Simulation summary

crystal & functional & remark & static relative permittivity of the film normal to the interface \\
\hline
Fm$\bar{3}$m ZrO$_{2}$(111)/monolayer MoTe$_{2}$ & r2SCAN+rVV10 & it rests on a soft mode; this method missed its lab check & 37.4 \\
P63mc AlN(11-20) on Fm-3m Pd(111) & r2SCAN+rVV10 & this method missed its lab check & 7.86 \\
R$\bar{3}$c Ga$_{2}$O$_{3}$(0001)/P6$_{3}$/mmc Ti(0001), which rearranged & r2SCAN+rVV10 & this method missed its lab check & 17.8 \\
P2$_{1}$/c La$_{2}$Si$_{2}$O$_{7}$(001)/P6$_{3}$/mmc Ru(10$\bar{1}$0) & r2SCAN+rVV10 & this method missed its lab check & 10.8 \\
Fm-3m MgO(100) on P42/mnm MoO2(001) & r2SCAN+rVV10 & this method missed its lab check & 9.81 \\
C2/m Al$_{2}$O$_{3}$(100)/P6$_{3}$/mmc Ru(10$\bar{1}$0) & r2SCAN+rVV10 & this method missed its lab check & 8.11 \\
P-3m1 La2O3(0001) on Im-3m Nb(111) & r2SCAN+rVV10 & this method missed its lab check & 25.1 \\
P$\bar{3}$m1 La$_{2}$O$_{3}$(0001)/P6$_{3}$/mmc Ru(0001) & r2SCAN+rVV10 & this method missed its lab check & 25.3 \\